Calculated properties

When tetragonal FePt2Hg (P4/mmm) is calculated with r²SCAN (remark: doubtful: it includes the strain energy of another functional's geometry), the formation energy is -0.19 eV per atom.